When a NiScSn(201) slab [No. 62] (nonmagnetic calculation) is calculated with r²SCAN, the vacuum work function is 3.89 eV.